Compound; System; Theory; Remark; Result
intergranular W in bcc Mo (Σ19 (116)[1-10] symmetric tilt boundary); dopant on Mo site, 1.63 dopant atoms/nm²; r²SCAN + Landauer transport; "this method missed its lab check on pure metals' clean boundaries; the solute hardly binds there; the solute's site lies off the boundary plane; may not be converged"; "solute-induced increase in specific grain boundary resistance 0.017 fΩ m²; specific resistance 0.868 fΩ m²; 1 − T̄ (T̄ = mean electron transmission probability) 51.7 %; conductance per area from the Landauer formula 0.5960 ×10¹⁵ S/m²"
substitutional Mg on the Al site at the Σ5(310)[001] symmetric tilt grain boundary of CsCl-type RuAl; solute concentration per unit boundary area: 3.55 nm⁻²; PBEsol + Landauer transport; "the same calculation in r2SCAN missed its lab check on pure metals' clean boundaries; may not be converged"; "solute-induced increase in specific grain boundary resistance 0.060 fΩ m²; specific resistance 2.30 fΩ m²; 1 − T̄ (T̄ = mean electron transmission probability) 75.2 %; conductance per area from the Landauer formula 0.3262 ×10¹⁵ S/m²"
B at the symmetric Σ11 (113)[1-10] tilt GB in face-centered cubic Cu; interstitial, 4.72 solute atoms/nm²; r²SCAN + Landauer transport; "this method missed its lab check on pure metals' clean boundaries; may not be converged"; "solute-induced increase in specific grain boundary resistance 0.3 fΩ m²; specific resistance 0.365 fΩ m²; 1 − T̄ (T̄ = mean electron transmission probability) 29.3 %; conductance per area from the Landauer formula 0.8019 ×10¹⁵ S/m²"
F_i at the asymmetric 70° GB (10 -6 -4 1)/(8 -6 -2 -9), hcp Ru; ML-potential energy ranking 3 of 79 (1 = lowest energy), solute loading 0.99 atoms per nm²; LAK + Landauer transport; the same calculation in r2SCAN missed its lab check on pure metals' clean boundaries; "solute-induced increase in specific grain boundary resistance 0.023 fΩ m²; specific resistance 0.788 fΩ m²; mean probability of electron backscattering into the (10 -6 -4 1) grain for incidence from that grain 52.6 %; mean probability of electron backscattering into the (8 -6 -2 -9) grain for incidence from that grain 58.3 %; conductance per area from the Landauer formula 0.7038 ×10¹⁵ S/m²"
Al impurity in the coherent twin boundary (Σ3 [1-10](111) symmetric tilt) of FCC Ir; dopant on Ir site, 5.21 dopant atoms/nm²; PBEsol with spin–orbit coupling + Landauer transport; "the same calculation in r2SCAN missed its lab check on pure metals' clean boundaries; may not be converged"; "solute-induced increase in specific grain boundary resistance 0.587 fΩ m²; specific resistance 0.724 fΩ m²; 1 − T̄ (T̄ = mean electron transmission probability) 56.8 %; conductance per area from the Landauer formula 0.7845 ×10¹⁵ S/m²"
F at the Σ3(112)[1-10] symmetric tilt GB in fcc Rh; dopant on Rh site, 5.65 dopant atoms/nm²; r²SCAN + Landauer transport; "this method missed its lab check on pure metals' clean boundaries; may not be converged"; "solute-induced increase in specific grain boundary resistance 0.26 fΩ m²; specific resistance 0.627 fΩ m²; 1 − T̄ (T̄ = mean electron transmission probability) 59.2 %; conductance per area from the Landauer formula 0.9443 ×10¹⁵ S/m²"
interstitial H at the Σ5(210)[001] STGB in CsCl-type NiAl; solute concentration per unit boundary area: 5.45 nm⁻²; r²SCAN + Landauer transport; "this method missed its lab check on pure metals' clean boundaries; may not be converged"; "solute-induced increase in specific grain boundary resistance 0.126 fΩ m²; specific resistance 0.943 fΩ m²; 1 − T̄ (T̄ = mean electron transmission probability) 49.0 %; conductance per area from the Landauer formula 0.5193 ×10¹⁵ S/m²"